DFT results

Within r2SCAN ΔSCF on r2SCAN+rVV10 geometries, an Al atom (in CH3Al; bonded to C, and to 3 O of the surface) of the adsorbed product of the step O-H* + O-AlMe2* → (O)2AlMe* + CH4 (earlier: AlMe3 monomer binds at O-H and loses Me as CH4) on hydroxylated α-Al2O3(0001), with 15.3 bridging OH per nm² (coverage 0.73 per nm²) (remark: not checked against measurements; the product may have lower forms) is found to have a core-level Al 2p3/2 binding-energy shift (relative to Al bonded to 3 C in gaseous AlMe3) of -1.95 eV, an initial-state part of the Al 2p3/2 shift (relative to Al bonded to 3 C in gaseous AlMe3) of -1.05 eV and a final-state (screening) part of the Al 2p3/2 shift (relative to Al bonded to 3 C in gaseous AlMe3) of -0.90 eV.